compound, space group, case, functional, calculated energy gap [eV], experiment
tetragonal barium hafnium lead oxide Ba2HfPbO6, I4/m, -, AM05, 2.2, -
rhombohedral potassium palladium oxide KPd2O3, R-3m, -, PBE0@PBE, 2.4, -
InGaS2, P63mc, on the lattice of InGaSe2, GW (G0W0@PBE), 1.2, -
cubic HfO2, -, -, r2SCAN, 4.3, "HfO2 (monoclinic, P21/c): band gap 5.8 eV"